{"compound": "gas-phase dissociative ionization e⁻ + InCl2(NEtMe) → InCl2 + NEtMe⁺ (rearranged) + 2 e⁻", "method": "r2SCAN-D4//ωB97X-D3(BJ)", "remark": "not checked against measurements", "thermochemical threshold energy at 0 K [eV]": 7.46}